First-principles data

| formula | space group | system | method | electron affinity [eV] |
|---|---|---|---|---|
| CaZrO3 | P3m1 | (11-20) surface, 3.5 Å film | DFT-LDA | 2.16 |